Computed values

Q: What does HSE06-D3(BJ)//r²SCAN+rVV10 give for the etch step COF2(g) → COF (on 2 Si) + F (on 1 Si) (COF2 breaking its C-F bond) on unpassivated Si(100) surface, p(2×2) reconstruction with buckled dimers (lateral cell area of 1.18 nm²) (remark: not checked against measurements)?
A: The initial-state adsorption energy E_ads (negative values indicate binding) is -1.38 eV and the product energy with respect to the separated reactants is -2.85 eV.

Task: estimate the RPBE//r²SCAN+rVV10 result for the reaction O-AlEt2* + NH3 → O-AlEt(NH2)* + C2H6 (co-reactant's ligand exchange; following O-H* + AlEt3 → O-AlEt2* + C2H6; the grafted Al is bonded to one O and one OH of the surface) on α-cristobalite SiO2(101) with single silanols (one OH per surface Si) at 4.9 per nm² (1.63 nm² slab cell) (remark: not checked against measurements).
Answer: binding energy before reaction (negative if bound) -0.83 eV, overall reaction energy, from separated reactants to separated products -0.97 eV, reaction energy for the lowest-energy site found, between separated reactants and separated products -1.36 eV, E_rxn with the gaseous product still adsorbed, relative to the separated reactants -0.66 eV and energy cost of desorbing the gaseous product from the surface -0.31 eV